First-principles data

optB88-vdW//rev-vdW-DF2 run on SiH3F adspecies on the Si termination of tetragonal MoSi2(112) (remark: the same calculation in rev-vdW-DF2 missed its lab check on binding energies) finished: Gibbs free energy change on adsorption (harmonic) at 200 °C and 10 Pa = 0.73 eV, Gibbs free energy change on adsorption (harmonic) at 300 °C and 10 Pa = 0.93 eV, Gibbs free energy change on adsorption (harmonic) at 400 °C and 10 Pa = 1.13 eV
r2SCAN+rVV10//rev-vdW-DF2 run on Mo(N(CH3)2)4 adsorbed on Mo(110) (remark: the same calculation in rev-vdW-DF2 missed its lab check on binding energies; some starts fell apart, so it may be short-lived) finished: Gibbs free energy change on adsorption (harmonic) at 200 °C and 10 Pa = -2.66 eV, Gibbs free energy change on adsorption (harmonic) at 300 °C and 10 Pa = -2.29 eV, Gibbs free energy change on adsorption (harmonic) at 400 °C and 10 Pa = -1.93 eV
r2SCAN+rVV10//rev-vdW-DF2 run on Ru(CH3)Cp(CO)2 adsorbed on Ru(0001) (remark: the same calculation in rev-vdW-DF2 missed its lab check on binding energies) finished: Gibbs free energy change on adsorption (harmonic) at 200 °C and 10 Pa = -1.88 eV, Gibbs free energy change on adsorption (harmonic) at 300 °C and 10 Pa = -1.57 eV, Gibbs free energy change on adsorption (harmonic) at 400 °C and 10 Pa = -1.26 eV
RPBE//rev-vdW-DF2 run on AlH3(ads) on Rh(111) (remark: the same calculation in rev-vdW-DF2 missed its lab check on binding energies) finished: Gibbs free energy change on adsorption (harmonic) at 200 °C and 10 Pa = -1.92 eV, Gibbs free energy change on adsorption (harmonic) at 300 °C and 10 Pa = -1.68 eV, Gibbs free energy change on adsorption (harmonic) at 400 °C and 10 Pa = -1.46 eV